DFT results

Q: What does r²SCAN give for CoZnIn (space group #47)?
A: The ⟨V_Bader⟩(Co) is 14.0 Å^3, the ⟨V_Bader⟩(Zn) is 16.2 Å^3 and the ⟨V_Bader⟩(In) is 20.8 Å^3.

Q: What does r²SCAN shifted to the HSE06 gap give for Y₆ZnGe₂S₁₄ (space group #143)?
A: The direct-transition absorption onset at α = 1 × 10⁴ cm⁻¹ is 3.24 eV, the calculated excess of the optical onset over the energy gap is 0.20 eV, the direct-transition absorption onset at α = 10 × 10⁴ cm⁻¹ is 3.80 eV, the direct contribution to the absorption coefficient at 589 nm is 0.00 per μm and the ideal PCE at 0.5 μm absorber thickness (direct transitions only) is 2.7 %.

Q: What does r²SCAN give for Y₂Sc₄Ga₃N₃ (space group #15)?
A: The ⟨V_Bader⟩(Y) is 16.0 Å^3, the ⟨V_Bader⟩(Sc) is 10.4 Å^3, the ⟨V_Bader⟩(Ga) is 26.2 Å^3 and the ⟨V_Bader⟩(N) is 14.9 Å^3.

Q: What does r²SCAN give for BaCu₂GeSeS₃ (space group #1)?
A: The electric field gradient (EFG) Vzz at barium nuclei is 5.72 ×10²¹ V/m², the barium electric field gradient (EFG) asymmetry parameter is 0.53, the magnitude of the Ba quadrupole coupling constant is 32.7 MHz, the position of the highest-frequency peak in the barium NQR spectrum is 17.1 MHz, the electric field gradient (EFG) Vzz at germanium nuclei is 1.12 ×10²¹ V/m² and the germanium electric field gradient (EFG) asymmetry parameter is 0.57.